Compound, Method, Remark, Result
CHCHCHCCCHO on Ir(211), rev-vdW-DF2, this method missed its lab check, "ΔE_f (vs. CH4(g), H2O(g), H2(g)) 5.67 eV"
CH2C(C)CH2 adsorbed on Mo(111), optB88-vdW//rev-vdW-DF2, the same calculation in rev-vdW-DF2 missed its lab check, formation energy relative to CH4(g) and H2(g) 2.96 eV
SiClF adsorbed on the Co/Si-terminated CoSi2(110) surface, rev-vdW-DF2, this method missed its lab check, "formation energy (gas-phase reference states: HF, SiH4, HCl, H2) -2.69 eV"
AlH(CH3) adsorbed at the Al-terminated γ-TiAl(110) surface, optB88-vdW//rev-vdW-DF2, the same calculation in rev-vdW-DF2 missed its lab check, formation energy using bulk aluminum and the gas-phase CH4 molecule as references -0.40 eV